Computed values

intermetallic TiNiRhSn (F-43m)
functional: r2SCAN meta-GGA
states at Fermi level with spin-orbit coupling: 0.86 per eV per atom

TcPoF6 (C2/m)
functional: r2SCAN+rVV10 shifted to the HSE06 gap
refractive index at long wavelengths: 1.87
electronic permittivity: 3.51
refractive index at 589 nm: 2.18
birefringence at long wavelengths: 0.254
birefringence at 589 nm: 0.564
onset of direct absorption at 1 per μm: 2.04 eV

radium chloride (Fm-3m)
functional: r2SCAN+rVV10
bulk over shear modulus: 2.67
longitudinal sound speed: 3.19 km/s
transverse sound speed: 1.59 km/s
mean sound speed: 1.79 km/s
Debye temperature: 163 K
minimum lattice thermal conductivity: 0.33 W/(m K)

intermetallic Y2Ag3Zn (Pmm2)
functional: r2SCAN meta-GGA
permittivity at 633 nm (ε1): -13
permittivity at 633 nm (ε2): 11